At the LDA level, triclinic Cd2SiGeP2As2 (space group P1, No. 1) (remark: doubtful: it includes the strain energy of another functional's geometry) shows a mixing enthalpy with respect to Cc CdSiPAs and Cc CdGePAs of -0.342 meV/atom.